Calculated properties

According to r²SCAN+rVV10, an F atom (in a molecule with no bond to the surface; bonded to H; accepting an H bond from O, donating an H bond to O) of intact adsorbed HF on Si(100)-(2×1):H,OH with one of each on every dimer and all OH along the same edge of the row (θ = 0.85 nm⁻²) (remark: the surface is metastable, as it has a lower form) has a r(F-H) of 0.97 Å, a d(H···A) of the H-bond accepted from O of 1.75 Å, a r(H···O) as hydrogen-bond donor of 1.53 Å and a height above the topmost non-hydrogen atom of the adsorbate-free surface of 1.4 Å.